vacuum-separated HfO₂ (101) slab containing 5 cation planes and constructed from the tetragonal structure (space group P42/nmc), hkl in the 3.6 × 3.6 × 5.2 Å cell setting, 1 HF/45 Å² adsorbed on each face; one-shot HSE06 on r²SCAN+rVV10 orbitals and geometries (remark: this method missed its lab check; sensitive to the arrangement of H; the k-mesh can miss a band edge); IP (bulk VBM, average of both sides) 8.58 eV
a free-standing (111) film of 5 cation layers cut from polar orthorhombic (Pca21) Hf0.5Zr0.5O2, polar axis c, Hf and Zr in alternate planes, with 2 × (O replaced by NH) on each face per 45 Å² cell; r²SCAN+rVV10 (remark: the same calculation in HSE06 missed its lab check; sensitive to the arrangement of H; the k-mesh can miss a band edge); ionisation energy from the bulk band edge (polarisation's positive face) 5.43 eV; E_vac − E_VBM(bulk) at the negative polar surface 6.92 eV
a free-standing (110) film of 8 cation layers cut from polar orthorhombic (Pca21) ZrO2, polar axis c, in-plane lattice relaxed, with areas as cut, bare; r²SCAN+rVV10 (remark: not checked against measurements; the k-mesh can miss a band edge); ionization energy averaged over both surfaces 5.93 eV; EA (average of both surfaces) 1.89 eV; calculated bandgap energy (counting any surface states) 4.04 eV